hydrogen interstitial defect in a-In-W-O, In/W = 5/1, mean over 4 sites with 2 In around the hydroxyl's O, Fermi level at the conduction band minimum, against ½H2
functional: HSE06
remark: a learned potential made the glass; not checked against measurements; single trapped electrons weren't searched, and may be lower in hybrids
formation energy (charge +1): -0.54 eV

surface reaction Al(CH$_{3}$)$_{3}$(ads) + MoF$_{5}$(ads) → Al(CH$_{3}$)$_{3}$F(ads) + MoF$_{4}$(ads) on Mo(110)
functional: r2SCAN+rVV10//rev-vdW-DF2
remark: this method puts whole depositions too far uphill
reaction energy (each species adsorbed separately): -0.37 eV